DFT results

At the DFT-r2SCAN level, LuTi2O5Cl (Cm, no. 8) (window: 120 400) shows a wavenumber of the most intense Raman band in the 120–400 cm⁻¹ region of 147 cm⁻¹, a Raman efficiency of the most intense line between 120 and 400 cm⁻¹ of 1147.1 10⁻⁹ per cm and steradian, a Raman efficiency summed over all non-longitudinal modes between 120 and 400 cm⁻¹ of 2308.9 10⁻⁹ per cm and steradian, an integrated intensity of the dominant Raman line in the 120 to 400 cm⁻¹ window normalised to the sum over all lines above 50 cm⁻¹ (LO lines excluded) of 35 % and an ω_max(Γ) without LO-TO splitting of 736 cm⁻¹. At the r2SCAN+rVV10 level, TiO(SO4) (titanyl sulfate) (P212121, no. 19) (window: 120 400) (remark: with a line 82% as strong at 202 cm⁻¹) shows a wavenumber of the most intense Raman band in the 120–400 cm⁻¹ region of 289 cm⁻¹.